First-principles data

tetragonal TiPt8 in I4/mmm, r2SCAN-relaxed structure; LAK + Boltzmann transport with a constant mean free path (remark: not checked against measurements); transverse orbital magnetoresistance Δρ/ρ (averaged over three axes, with field times mean free path at 100 T nm): 3.1 %; transverse orbital magnetoresistance Δρ/ρ (averaged over three axes, with field times mean free path at 1000 T nm): 60 %; longitudinal orbital magnetoresistance Δρ/ρ (averaged over three axes, with field times mean free path at 100 T nm): 1.4 %; longitudinal orbital magnetoresistance Δρ/ρ (averaged over three axes, with field times mean free path at 1000 T nm): 16 %
alpha-aluminium oxide in R-3c, F interstitial migration, path: the lowest for long-range travel, charge -1; r²SCAN (remark: not checked against measurements); lowest principal value of the saddle's elastic dipole less the ground state's orientation average (positive if it expands the crystal): -3.8 eV; middle principal value of the saddle's elastic dipole less the ground state's orientation average (positive if it expands the crystal): 2.4 eV; highest principal value of the saddle's elastic dipole less the ground state's orientation average (positive if it expands the crystal): 16.3 eV
AlN(0001), with NH2 on three in four of the top Al atoms and NH3 on the rest, carrying the product of N-H* + MoF6 → N-MoF5* + HF, reaction MoF5* + H2 → MoHF4* + HF, 1.00 nm² cell; rev-vdW-DF2//r2SCAN+rVV10 (remark: not checked against measurements; the polar slab has an unscreened field; the precursor's own reaction is doubtful; the reference surface relaxed to a lower form); reaction energy (from the separated reactants to the separated products): 1.02 eV
a-In–Ga–Zn–O with cation ratio In:Ga:Zn = 2:2:1, O atom (bonded to 1 In and 2 Ga; to 1 In and 3 Ga without the defect; 2.80 Å from the defect) at interstitial H (charge +1; as a hydroxyl; nearest metals Ga at 2.4 Å, Zn at 2.5 Å, Ga at 2.5 Å, Ga at 2.8 Å and In at 2.9 Å); HSE06 on r2SCAN geometries (remark: such values missed their lab check; a learned potential made the glass; includes a lasting rearrangement of the glass); quadrupole coupling C_Q of ¹⁷O: 6.17 MHz
reaction Ru(EtCp)(dmpd)* → Ru(EtCp)* + dmpd* on Ru(0001) precovered with 5.0 O per nm², 1.59 nm² cell, dmpd: 2,4-dimethylpentadienyl; harmonic transition-state theory on r2SCAN+rVV10//rev-vdW-DF2 (remark: the same calculation in rev-vdW-DF2 missed its lab check on clean surfaces' barriers; the barrier may be too high, as the path starts above the reactants' lowest state; the path may rise further; only an estimate, as no saddle converged; may be too fast, as any rise to the separated fragments isn't counted); log10 of the forward rate constant in s⁻¹ (200 °C): -7.8; log10 of the forward rate constant in s⁻¹ (300 °C): -4.3; log10 of the forward rate constant in s⁻¹ (400 °C): -1.9; log10 of the reaction probability per collision from the gas (300 °C, if the layer doesn't block it): -5.6
3C-carborundum, As replacing Si, +1 charge state, 1 × 10²⁰ defects per cm³, excluding phonon scattering by free carriers; r2SCAN + T-matrix and Boltzmann transport (remark: this method missed its lab check on dopants that give free carriers; the defect's scattering is probably a little low; may not be converged in the phonon mesh); reduction of the lattice thermal conductivity at 300 K: 47 %; added thermal resistivity at 300 K: 1.8 m K/kW
amorphous TiO2 with 4.1 OH per nm², tetrakis(dimethylamido)hafnium adsorbed on a full inhibitor layer of 3-hexyne (bound by hexyne + H* → C6H11*; 2.7 per nm²), 1.46 nm² cell; r2SCAN+rVV10 (remark: one patch of a glass that a learned potential made); shortest distance from the molecule's H to the surface's Ti: 3.03 Å; height of the precursor's Hf above the undisturbed layer's top heavy atom: 1.1 Å; net Bader charge of the adsorbed molecule: 0.03 e
polar Pca2₁ phase of Hf0.5Zr0.5O2 with 6.25 cat.% Al and 6.25 cat.% Ta, zero stress, single Hf14Zr14Al2Ta2O64 SQS, single domain, axis 1 ∥ long axis, axis 3 ∥ P (fluorite reference); HSE06 (remark: not checked against measurements); piezoelectric constant d33: -2.3 pm/V; piezoelectric constant d31: -9.7 pm/V; piezoelectric constant d32: -1.3 pm/V; piezoelectric constant d15: -8.8 pm/V; piezoelectric constant d24: 7.5 pm/V; piezoelectric constant d33,f of a clamped film (along c): -4.43 pm/V
CH3O* → CH3* + O* on the Ni/Si-terminated NiSi(010) surface (lattice parameters b < a < c); harmonic transition-state theory on RPBE//rev-vdW-DF2; log10 of the forward rate constant in s⁻¹ (200 °C): 0.4; log10 of the forward rate constant in s⁻¹ (300 °C): 2.8; log10 of the forward rate constant in s⁻¹ (400 °C): 4.4; log10 of the backward rate constant in s⁻¹ (300 °C, per site at unit coverages): -7.1
scandium- and vanadium-doped TiO2 anatase (1 Sc and 1 V in place of titanium in 8 formula units), lowest-energy configuration found, relaxed to zero stress, space group P-42m, parent anatase axes with a ≤ b; PBEsol (remark: the same calculation in r2SCAN+rVV10 missed its lab check); soft-mode frequency along a: 185 cm-1; soft-mode frequency along b: 185 cm-1; soft-mode frequency along c: 294 cm-1; soft-mode share of the ionic permittivity along a: 0.15; soft-mode share of the ionic permittivity along b: 0.15; soft-mode share of the ionic permittivity along c: 0.62
amorphous Ga-Zn-O with Ga:Zn = 1:5, Zn atom (bonded to 4 O at 1.95 to 2.08 Å), pristine structure from quench run 2; r²SCAN (remark: such values missed their lab check; a learned potential made the glass); quadrupole coupling C_Q of ⁶⁷Zn: 21.1 MHz; field-gradient asymmetry η: 0.41
isolated Li⁰–Al⁰ atom pair, lowest electronic state found, relative to the separated-atom limit; scalar-relativistic Hartree-Fock (remark: not checked against measurements); interaction energy (0.6 Å apart): 89.80 eV; interaction energy (0.7 Å apart): 54.83 eV; interaction energy (0.8 Å apart): 34.99 eV; interaction energy (0.9 Å apart): 23.44 eV; interaction energy (1 Å apart): 16.45 eV; interaction energy (1.1 Å apart): 11.99 eV
monoclinic Pd5As in C2/m, r2SCAN-optimized geometry with lattice parameters a < b < c; r2SCAN+SOC; mean Fermi velocity: 3.89 ×10⁵ m/s
amorphous Ga2O3, O atom (bonded to 3 Ga; 3.22 Å from the defect) at an O vacancy holding one H (charge -1; as H on metal; the missing O was bonded to 3 Ga; nearest metals Ga at 1.1 Å, Ga at 1.6 Å, Ga at 2.5 Å, Ga at 3.1 Å and Ga at 3.4 Å); r²SCAN (remark: such values missed their lab check; a learned potential made the glass; metals trap two of the electrons, and in HSE06 such forms are almost never as stable as charge +1); quadrupole coupling C_Q of ¹⁷O: 5.94 MHz; field-gradient asymmetry η: 0.12
a-In–Ga–Zn–O with cation ratio In:Ga:Zn = 1:2:1, H atom (of a hydroxyl; nearest O at 0.978 and 1.85 Å; its O has Zn at 1.94 Å (which has 4 O), Ga at 1.96 Å (5 O), Zn at 2.23 Å (5 O)) at interstitial H (charge +1; as a hydroxyl; nearest metals Ga at 2.3 Å, Zn at 2.4 Å, Ga at 2.5 Å, Zn at 2.7 Å and Ga at 2.9 Å); LAK on r2SCAN geometries (remark: such values missed their lab check, which had only other elements; a learned potential made the glass); quadrupole coupling C_Q of ²H: 0.256 MHz; field-gradient asymmetry η: 0.06
Ge-H bond breaking on germanium with H2O as the attacking species (GeH(GeH3)2-H cluster, aq.), direct mechanism in pure water, no adduct, 6 extra explicit H2O; ωB97M-V/C-PCM//B3LYP-D4 (remark: this method missed its lab check); Gibbs energy of the reactant complex relative to the separated reactants (25 °C): 41.1 kJ/mol; Gibbs energy of the transition state relative to the separated reactants (Ge-O forms, Ge-H breaks and H transfer, 25 °C): 208.4 kJ/mol; Gibbs energy of the product complex relative to the separated reactants (25 °C): 30.1 kJ/mol